DFT results

Crystal, Symmetry, Case, Functional, Remark, Maximum local spin moment [Bohr magnetons]
UCuC2, P4/nmm, "(100) surface, 5.2 Å film", DFT (PBEsol), doubtful, 1.407
MnRb2I6 (1 1 1) surface, No. 225, t_film = 12.8 Å, DFT (r2SCAN), -, 3.650
FrMnSb, P4/nmm, -, GAM, -, 4.206
V2Bi4O11, No. 2, "point defect Mo(V), on 1 of 4 sublattice sites", HISS, "doubtful: differences from other cells or methods may come from unequal k-meshes, smearings or other settings", 0.504
potassium hexafluoroiridate(V), No. 166, "(11-20) facet, t_film = 3.8 Å", DFT-LDA, -, 1.156
trilayer nickelate La-438, -, -, HISS, -, 0.790
europous chloride, No. 62, -, vdW-DF2, -, 6.663
LaNiO6I, P312, "(11-20) surface, 5.2 Å film", DFT (PBEsol), -, 0.954
CuNiCoSi, No. 216, -, DFT (r2SCAN), doubtful, 1.137
CoAs2O6 (11-20) surface, No. 162, t_film = 4.8 Å, DFT (r2SCAN), not the ground state, 2.583
Bi2AgRuO6, No. 146, -, BLYP+U, -, 0.647
LaCrCl2F4, I4/mmm, -, PBEsol+U, -, 2.857